Calculated properties

BaMg3SnN4 (space group No. 8); PBEsol; lowest optical phonon frequency at Γ (imaginary shown as negative): 65.74 cm⁻¹
ScNb2Al (space group No. 123); BEEF-vdW; lowest optical phonon frequency at Γ (imaginary shown as negative): 154.1 cm⁻¹
HfAuIn (space group No. 216); WC; lowest optical phonon frequency at Γ (imaginary shown as negative): 140.1 cm⁻¹
Au2Ag3 (space group No. 139), at 3 gigapascals; LDA; lowest optical phonon frequency at Γ (imaginary shown as negative): 96.10 cm⁻¹
InGaAl3As5 (space group Imm2); r2SCAN; lowest optical phonon frequency at Γ (imaginary shown as negative): 54.45 cm⁻¹; one-third of the trace of the high-frequency dielectric tensor: 9.473; direction-averaged n(0): 3.078
HfPtNi2 (space group No. 123); HSE12s; lowest optical phonon frequency at Γ (imaginary shown as negative): 104.5 cm⁻¹
CaLaAsSe (space group No. 160); PBEsol; lowest optical phonon frequency at Γ (imaginary shown as negative): 108.1 cm⁻¹
Al3As2Sb (space group No. 119), +1.5% (110) biaxial strain; r2SCAN; lowest optical phonon frequency at Γ (imaginary shown as negative): 78.05 cm⁻¹; lattice thermal conductivity (κxx + κyy + κzz)/3 at 300 K: 46.47 W m⁻¹ K⁻¹; in-plane (⊥ c) lattice thermal conductivity at 300 K: 53.05 W m⁻¹ K⁻¹; average κL at 300 K (isotopically pure): 47.51 W m⁻¹ K⁻¹
TaCu2 (space group No. 191); r2SCAN; lowest optical phonon frequency at Γ (imaginary shown as negative): 98.58 cm⁻¹; e-ph resistivity at 300 K (I ∥ ab): 42.57 μΩ-cm; c-axis resistivity due to electron-phonon scattering at 300 K: 5.081 μΩ-cm; electron-phonon coupling constant λ: 0.256; average distance an electron travels between collisions at 300 K: 11.19 nm
K2Li2PtO4 (space group No. 12), +1% [001] uniaxial strain; HSE06; lowest optical phonon frequency at Γ (imaginary shown as negative): 85.51 cm⁻¹
Ti4Mo (space group No. 87); EAM (force field); lowest optical phonon frequency at Γ (imaginary shown as negative): 153.1 cm⁻¹
C2H3AgClN (space group No. 11), at 1.5 gigapascals; r2SCAN+D3(BJ); lowest optical phonon frequency at Γ (imaginary shown as negative): 29.48 cm⁻¹
ordered Hg0.75Zn0.25S0.5Te0.5 (space group No. 25), -2.4% (001) biaxial strain; Stillinger-Weber (force field); lowest optical phonon frequency at Γ (imaginary shown as negative): 38.92 cm⁻¹
ordered Ga0.5Al0.5P0.25Sb0.75 (space group No. 25); r2SCAN; lowest optical phonon frequency at Γ (imaginary shown as negative): 59.23 cm⁻¹; lattice thermal conductivity (κxx + κyy + κzz)/3 at 300 K: 20.51 W m⁻¹ K⁻¹; average κL at 300 K (isotopically pure): 20.96 W m⁻¹ K⁻¹
ordered Cd0.25Zn0.75S (space group No. 160); r2SCAN; lowest optical phonon frequency at Γ (imaginary shown as negative): 41.25 cm⁻¹; one-third of the trace of the high-frequency dielectric tensor: 5.455; direction-averaged n(0): 2.336; linear birefringence (e-ray index minus o-ray index): 0.041
YZnGa (space group P63mc); PET-OMAD-S (machine-learned potential); lowest optical phonon frequency at Γ (imaginary shown as negative): 104.0 cm⁻¹